- an O vacancy near the interface of amorphous ZrO2 on amorphous Al2O3, 3.1 Å into the amorphous Al2O3 from interface 2, at a site bonded to 3 Al: HSE06 (remark: one site in one model; a metastable level; the defect moves or rebonds away from this site; not converged with the cell's size; a lower structure may be missing; this method missed its lab check) ε(+2/+1) − E_VBM, a-ZrO₂ 4.81 eV, conduction band minimum of amorphous ZrO₂ minus the (+2/+1) charge transition level 0.25 eV, ε(+2/+1) − E_VBM, a-Al₂O₃ 4.52 eV, conduction band minimum of amorphous Al₂O₃ minus the (+2/+1) charge transition level 0.92 eV
- near-interfacial V_O in an amorphous ZrO₂/SiO₂ bilayer, both layers amorphous, 0.3 Å into the amorphous ZrO2 from interface 1, at a site bonded to 1 Si + 1 Zr: HSE06 (remark: one site in one model; a metastable level; this method missed its lab check) ε(+1/0) − E_VBM, a-ZrO₂ 2.47 eV, conduction band minimum of amorphous ZrO₂ minus the (+1/0) charge transition level 2.59 eV, ε(+1/0) − E_VBM, a-SiO₂ 3.24 eV, conduction band minimum of amorphous SiO₂ minus the (+1/0) charge transition level 4.23 eV